Simulation summary

With GGA-PBEsol, we obtain for K2NaNF6 [Fm-3m] an enthalpy of formation of -1.62 eV/atom.
Calculations on orthorhombic Cr₃N₄Nb₄W [Amm2, no. 38] (+1% uniaxial strain along [100], other dimensions held) with HSE12 yield a DOS near EF (about ±0.4 eV) of 0.261 states/eV per atom.
With HSE, we obtain for monoclinic Ag₂AuSn₄ [C2/m, no. 12] a DOS near EF (about ±0.2 eV) of 0.369 states/eV per atom.
With HSE, we obtain for rhombohedral AsMg₂O₆Y [R3, no. 146] (R3 order with 100% unlike pairs) a lattice parameter a of 5.178 angstrom, a c lattice constant of 13.98 angstrom, a density of 4.732 g/cc and a ⟨dNN⟩ of 1.917 angstrom.
With r²SCAN, we obtain for tetragonal SiY₂Zn [P4/mmm, no. 123] (remark: doubtful) a DOS near EF (about ±0.2 eV) of 0.420 states/eV per atom.
Calculations on rhombohedral ordered Cd₀.₇₅Hg₀.₂₅S₀.₅Se₀.₅ [R3m, no. 160] (+0.8% biaxial strain in the (11-20) plane) with HSE yield a perpendicular strain ε⊥ along the (112̄0) normal of -0.752 %.
Calculations on monoclinic ordered Cd₀.₇₅Hg₀.₂₅S₀.₂₅Se₀.₇₅ [Pm, no. 6] with Stillinger-Weber (force field) (remark: without LO-TO splitting) yield a top zone-centre optical mode of 351 cm^-1.
Calculations on a sheet of Sn2NbS6 with r²SCAN yield an enthalpy of formation of -0.68 eV/atom.
With SevenNet-0 (machine-learned potential), we obtain for cubic IrMo₇ [Fm3̄m, no. 225] a frequency of the lowest Γ-point optical mode (negative values denote imaginary frequencies) of -99.64 cm^-1.
Calculations on C9H6FeO8 [P-1] (at 1 GPa) with r2SCAN0 yield a theoretical bandgap of 4.69 eV.
With rev-vdW-DF2, we obtain for monoclinic ordered Ga₂SSe₁.₅Te₀.₅ [Pm, no. 6] a reflectance at 589 nm of 33.56 %, a refractive index n (λ = 589 nm) of 3.550, an extinction coefficient κ (λ = 589 nm) of 0.820, a refractive index n (λ = 193 nm) of 1.716 and an extinction coefficient κ (λ = 193 nm) of 2.366.
Calculations on monoclinic Ag₂CoSn₄ [C2/m, no. 12] with r²SCAN yield a mean bond length between the Co site and its 8 nearest neighbours of 2.651 angstrom.
With DFT-LDA, we obtain for hexagonal AlHRbSb [P6₃mc, no. 186] an atomic volume of 25.7 Å3/atom.
With AM05, we obtain for cubic strontium molybdenum trioxide [Pm3̄m, no. 221] an atomic volume of 12.3 Å3/atom.
With HSE06+D3(BJ), we obtain for trigonal Nb₂SeTe₅Zr [P3m1, no. 156] (+1.2% biaxial strain in the (0001) plane) a DOS near EF (about ±0.2 eV) of 0.454 states/eV per atom.
With HSE, we obtain for Sr2PdPtAu2Al4 [Amm2] an atomic volume of 21.0 Å3/atom.
Calculations on tetragonal Co₂Fe₆NiPt [P4mm, no. 99] with GGA-PBEsol yield an enthalpy of formation of -0.02 eV/atom.
Calculations on rhombohedral CGe₃Si₆ [R3m, no. 160] (+1% biaxial strain in the (0001) plane) with r²SCAN yield a perpendicular strain ε⊥ along the (0001) normal of -0.356 %.
Calculations on In2AlGaSe4 [P1] with TM yield an electron band mass of 0.18 mₑ.
With GGA-PBEsol, we obtain for hexagonal BaCu₂Rh₃ [P6/mmm, no. 191] (remark: without LO-TO splitting) a top zone-centre optical mode of 276 cm^-1.
With MACE-MPA-0 (machine-learned potential), we obtain for tetragonal InNSc₂Y [P4/mmm, no. 123] a frequency of the lowest Γ-point optical mode (negative values denote imaginary frequencies) of 95.10 cm^-1.
Calculations on hexagonal C₂SeSnTa₄ [P6̄m2, no. 187] with r²SCAN yield a DOS near EF (about ±0.2 eV) of 0.363 states/eV per atom.
With AM05, we obtain for tetragonal In₅Ni₂Zr [I4/mmm, no. 139] (+1.5% biaxial strain in the (001) plane, other dimensions held) a DOS near EF (about ±0.2 eV) of 0.385 states/eV per atom, a strain energy per atom of 6.431 meV atom⁻¹ and an average in-plane stress (σxx + σyy)/2 (tensile > 0) of 3.380 GPa.
With GGA-PBEsol, we obtain for orthorhombic ordered FeIn₀.₁₂₅Ga₀.₁₂₅Al₀.₇₅ [Fmmm, no. 69] (spins ferromagnetic) a net magnetic moment μ of 0.36 μB per atom.
With HISS, we obtain for CaLaGdCu6 [P-6m2] a theoretical bandgap of 0.00 eV.
With r2SCAN+rVV10, we obtain for AgSnGaF6 [P3] (+0.75% biaxial strain in the (0001) plane) an atomic volume of 13.1 Å3/atom.
With PET-OMAD-S (machine-learned potential), we obtain for hexagonal Ag₃Pt [P6₃/mmc, no. 194] (started as Cmcm) (remark: without LO-TO splitting) a top zone-centre optical mode of 201 cm^-1.
With SCAN, we obtain for trigonal MgGeF₆ (magnesium hexafluorogermanate) [P3̄1c, no. 163] (remark: doubtful) a hole eff. mass (directional harmonic avg.) of 7.336 mₑ.
Experiment gives unstrained HfSiO4 (amorphous) a band gap of 6.0 eV. Calculations on HfSiO4 [F-43m] (+2.4% uniaxial strain along [110], other dimensions held) with AM05 yield a theoretical bandgap of 5.33 eV.
With EV93, we obtain for cubic FeGeRh₂ [Fm3̄m, no. 225] (on the lattice of FeCo2Ge) a DOS near EF (about ±0.2 eV) of 1.090 states/eV per atom, a mean carrier speed at the Fermi energy of 2.192 10⁵ m/s, a spin polarization near the Fermi level of -80.87 % and a largest single-site spin moment (m_max) of 2.822 Bohr magnetons.
With DFT-LDA, we obtain for cubic In₃MnSr [Pm3̄m, no. 221] a largest single-site spin moment (m_max) of 1.958 Bohr magnetons.
Calculations on tetragonal Re₃Ta₅ [P4/mmm, no. 123] with r²SCAN yield a DOS near EF (about ±0.2 eV) of 0.288 states/eV per atom.